Calculated properties

Task: estimate the PET-OMat-S (machine-learned potential) result for tetragonal YRu4Pb6 [I-42m].
Answer: formation energy 0.1 eV/atom